Calculated properties

Cr2GaC MAX phase [P63/mmc], -2% biaxial strain in the (0001) plane by optPBE-vdW -> V/N 11.0 Å³/atom
C<sub>3</sub>OSn<sub>4</sub> [Cmmm] by DFT-r2SCAN -> ΔE<sub>f</sub> 0.69 eV atom⁻¹
Ag<sub>2</sub>Cl<sub>6</sub>Pu [C2/m] by DFT-PBEsol -> ΔE<sub>f</sub> -1.19 eV atom⁻¹
TaNiCo4 [F-43m] by MACE-MPA-0 (machine-learned potential) (remark: without LO-TO splitting) -> top zone-centre optical mode 356 cm-1
Hf<sub>3</sub>S<sub>8</sub>Zr [R-3m] by HSE06+D3(BJ) -> calculated minimum direct band gap 1.734 eV
BaVO3 [Pm-3m], +3% uniaxial strain along [111] by WC -> V/N 12.2 Å³/atom
silver tetracyanoborate [P-43m], under 3 GPa pressure by GLLB-SC -> calculated energy band gap 7.12 eV
NiPt<sub>7</sub> [Fm-3m], ↑↓↑↓ spin stacking of (111) planes by DFT-PBEsol -> average DOS within approximately ±0.4 eV of the Fermi level 1.513 states/eV per atom, maximum spin magnetic moment on a single atom 0.720 μB, E − E(FM start) -3.82 meV per Ni atom
CaNPSr<sub>2</sub> [Imma] by DFT-PBEsol -> ρ 3.688 g/cm³, nearest-neighbor distance averaged over all atoms 2.550 Å, lattice parameter a 7.065 Å, b 9.283 Å, c-axis lattice parameter 7.149 Å, average nearest-neighbor distance at the 11-coordinate P site 3.409 Å
hafnium tritelluride [Cmcm] by r2SCAN+D3(BJ) -> ρ 7.939 g/cm³, nearest-neighbor distance averaged over all atoms 2.878 Å, lattice parameter a 5.914 Å, b 20.30 Å, c-axis lattice parameter 3.911 Å, first-shell ⟨d⟩ at the Te site 2.978 Å
FeNbRu<sub>2</sub> [P4/mmm] by WC -> magnetization M 1.02 μB per atom
GaNiPdPt [Pmmm] by DFT-r2SCAN -> calculated energy band gap 0.00 eV
Pb<sub>4</sub>Se<sub>3</sub>Te [P4mm] by rev-vdW-DF2 -> ρ 8.057 g/cm³, nearest-neighbor distance averaged over all atoms 3.052 Å, lattice parameter a 4.425 Å, c-axis lattice parameter 12.56 Å, average nearest-neighbor distance at the 3-coordinate Pb site 3.102 Å
LaNa<sub>2</sub>Se<sub>4</sub>Y [P2/m] by SevenNet-0 (machine-learned potential) -> V/N 27.6 Å³/atom
CdCu<sub>2</sub>GeSe<sub>2</sub>Te<sub>2</sub> [C2], (010) in-plane biaxial strain of -0.8% by Hartree-Fock -> calculated energy band gap 6.88 eV
CrMn<sub>3</sub>S<sub>6</sub> [R-3] by MACE-MPA-0 (machine-learned potential) (remark: without LO-TO splitting) -> top zone-centre optical mode 281 cm-1
CoMn<sub>4</sub>Nb<sub>5</sub> [P4/mmm] by DFT-r2SCAN -> magnetization M 0.18 μB per atom
RuCo2CuAl4 [I4/mmm], +0.75% biaxial strain in the (001) plane by DFT-r2SCAN -> average DOS within approximately ±0.2 eV of the Fermi level 0.355 states/eV per atom, E<sub>strained</sub> − E<sub>unstrained</sub> 1.093 meV/atom, average in-plane stress (tensile positive) 1.670 GPa
CaTiCl6 [R-3] by LC-ωPBE -> calculated minimum direct band gap 8.552 eV, median of the optical transition energies 14.81 eV
trifluoroiodomethane [Cmc2<sub>1</sub>], (010) in-plane biaxial strain of -0.75% by PBEsol+D3 -> calculated minimum direct band gap 2.966 eV
B3 beryllium sulfide, (001) in-plane biaxial strain of +2% by DFT-r2SCAN -> harmonic average of the effective mass of holes over crystal directions 0.489 mₑ, E<sub>strained</sub> − E<sub>unstrained</sub> 5.974 meV/atom, average in-plane stress (tensile positive) 3.306 GPa
F<sub>6</sub>PtTl<sub>2</sub> [P-3m1] by N12 -> calculated minimum direct band gap 2.304 eV
AlMoNb<sub>2</sub> [P4/mmm] by DFT-r2SCAN -> ρ 7.622 g/cm³, nearest-neighbor distance averaged over all atoms 2.790 Å, lattice parameter a 3.328 Å, c-axis lattice parameter 6.073 Å, shortest distance between molybdenum and a neighbouring atom 2.780 Å
LaNiO3 [Imma], -4.5% biaxial strain in the (001) plane, other dimensions held by PBEsol+DMFT -> largest long-lived d-shell local moment in the paramagnetic state 0.444 μB, maximum equal-time d-shell moment 1.304 μB, quasiparticle mass enhancement 1/Z 2.305
Al<sub>8</sub>Cu<sub>3</sub>Ru [C222], (010) in-plane biaxial strain of +3.6% by DFT-r2SCAN (remark: doubtful) -> E<sub>strained</sub> − E<sub>unstrained</sub> 15.58 meV/atom
Cd<sub>5</sub>OSe<sub>4</sub> [I-4m2] by MACE-MPA-0 (machine-learned potential) -> modulus of rigidity (Hill average) 12.81 GPa, Young's modulus E in the Hill approximation 35.15 GPa, elastic tensor component C<sub>11</sub> 72.25 GPa, elastic tensor component C<sub>12</sub> 28.85 GPa, elastic tensor component C<sub>13</sub> 40.45 GPa, elastic tensor component C<sub>33</sub> 49.86 GPa
LiLuNiPb [F-43m], (001) in-plane biaxial strain of +1% by MS-B86bl (remark: doubtful: the gap is so narrow that the bands may be inverted) -> harmonic average of the effective mass of holes over crystal directions 0.216 mₑ
NaLi2Rh3S6 [R-3], +1.6% uniaxial strain along [0001], other dimensions held by DFT-HSE06 -> calculated energy band gap 2.13 eV
GaGe<sub>2</sub>Ru<sub>3</sub> [P6/mmm], P6/mmm chemical order, 60% hetero-pairs by PBEsol+DMFT -> largest long-lived d-shell local moment in the paramagnetic state 0.277 μB, maximum equal-time d-shell moment 1.501 μB, quasiparticle mass enhancement 1/Z 1.335
SSeV [Pm], ↑↓↑↓ spin stacking of (001) planes by v2-sregTM -> average DOS within approximately ±0.4 eV of the Fermi level 0.466 states/eV per atom, spin polarisation in the vicinity of the Fermi level -29.28 %, maximum spin magnetic moment on a single atom 0.829 μB
Ge<sub>2</sub>SSe<sub>3</sub>Sn<sub>2</sub> [I4/mmm] by SCAN -> V/N 24.0 Å³/atom
LaPt [P6<sub>3</sub>/mmc] by DFT-r2SCAN -> elastic tensor component C<sub>13</sub> 64.44 GPa, elastic tensor component C<sub>33</sub> 117.9 GPa, elastic tensor component C<sub>44</sub> 25.85 GPa, Poisson's ratio (Voigt–Reuss–Hill average) 0.378, longitudinal sound speed in the polycrystalline material 3.360 km/s, transverse sound velocity v<sub>t</sub> of the polycrystalline aggregate 1.487 km/s